Simulation summary

1. a-InGaZnO (In:Ga:Zn = 2:1:3), Zn atom (bonded to 4 O; to 5 O without the defect; 2.44 Å from the defect) at an O vacancy (charge 0; the missing O was bonded to 1 Ga and 3 Zn; nearest metals Ga at 1.6 Å, Zn at 1.7 Å, Zn at 1.9 Å, Zn at 2.4 Å and Zn at 3.4 Å): HSE06 on r²SCAN geometries (remark: such values missed their lab check; a learned potential made the glass) ⁶⁷Zn C_Q -20.1 MHz
2. amorphous indium gallium oxide with an atomic In:Ga ratio of 3:1, In atom (bonded to 6 O; 2.93 Å from the defect) at interstitial H (charge +1; as a hydroxyl; nearest metals In at 2.4 Å, In at 2.4 Å, In at 2.8 Å, In at 2.9 Å and In at 2.9 Å): HSE06 on r²SCAN geometries (remark: such values missed their lab check, which had only other elements; a learned potential made the glass) quadrupole coupling constant C_Q of ¹¹⁵In 156 MHz
3. bare ZrN(100), ordered monolayer of the thiol C6H6S (R-SH → RS* + ½ H2, R = phenyl), 4.77 molecules per nm², 2 per cell: rev-vdW-DF2 (remark: this kind of calculation missed its lab check; such changes were mostly too negative) work function change upon coating 0.88 eV
4. Ge(100)-(2×1) slab with one H per dimer atom, after 0.8 HCl molecules per nm² are adsorbed, 1.28 nm² supercell: HSE06//r²SCAN+rVV10 (remark: a rebuilt layer, which a real surface needn't reach; r2SCAN+rVV10 missed its lab check on level shifts) HOMO level of the slab's upper half relative to vacuum -5.42 eV, lowest empty level of the top half of the slab, measured from vacuum -3.51 eV
5. monoclinic Ga₂O₃, chlorine–lithium defect pair (Cl_O–Li_Ga), charge 0, spin 1/2, on the Ga site with 4 O at a mean 1.84 Å and the O site with 3 Ga at a mean 1.91 Å, about C1 symmetry, nucleus: Ga with 4 O at 1.82 to 1.89 Å, 1.89 Å from the atom with the most spin: hybrid DFT (HSE06) (remark: the isotropic part lacks core polarization) Fermi contact term for ⁶⁹Ga -76.7 MHz, anisotropic part (A∥ − a_iso)/2 of the ⁶⁹Ga hyperfine interaction 1.37 MHz
6. clean nickel (111) surface, ordered monolayer of C6H6O (R-OH → RO* + ½ H2, R = phenyl), Γ = 3.21 molecules nm⁻², 1/cell: r²SCAN+rVV10 on rev-vdW-DF2 geometries (remark: not checked against measurements; uncertain by about 0.2 μB) change in the ferromagnetic slab's spin magnetic moment on monolayer formation -0.5 μB per molecule
7. 2H-WS2 (P63/mmc) with Se on 1% of the S sites (3.7×10²⁰ cm⁻³), bulk layered crystal, periodic array of neutral dopants, at the undoped r2SCAN+rVV10 lattice, no spin-orbit coupling: LAK on r²SCAN+rVV10 geometries (remark: not checked against measurements) conduction electron group velocity as a fraction of the undoped band's at the filling level for one electron per dopant atom, corrected for folding by the dopant superlattice 1.01, unfolded conduction band (CB) weight at the Fermi level for an electron density equal to the dopant density 100 %, relative Se weight in conduction-band states at the one-electron-per-dopant filling level 0.4 %, wavefunction weight of the undoped conduction band on the replaced atom, at the nominal Fermi level for one electron per impurity atom 0.3 %
8. elementary step CH₃N(CH₃)CH₂CH(O)N(CH₃)CH₃* + * → CH₃N(CH₃)CH(O)CHN(CH₃)CH₃* + H* on Co(0001): rev-vdW-DF2 (remark: not checked against measurements) ΔE_rxn (species adsorbed separately) 0.18 eV